Calculated properties

With r2SCAN+rVV10, we obtain for Be$_{2}$BiCsBr$_{8}$ (R-3) a distance to the next valence band of 0.00 eV. With r2SCAN, we obtain for InPd$_{2}$La$_{2}$ (Cmmm) a resistivity times mean free path along worst axis of 25.7 ×10⁻¹⁶ Ω m². Calculations on Al$_{3}$IrLa$_{3}$Ge$_{2}$ (P-62m) with r2SCAN yield a shear modulus of 46.0 GPa, a Young's modulus of 116 GPa, a Poisson ratio of 0.26, a density of 6.83 g/cm³, a hydrostatic bulk modulus of 80.0 GPa and a universal anisotropy index of 1.3. Calculations on Sr$_{2}$Ba$_{2}$As$_{2}$O (I4/mmm) with r2SCAN+SOC yield a valence spin splitting of 0.00 meV, a valence spin splitting coefficient α of 0.00 eV Å, a conduction spin splitting of 0.00 meV and a conduction spin splitting coefficient α of 0.00 eV Å.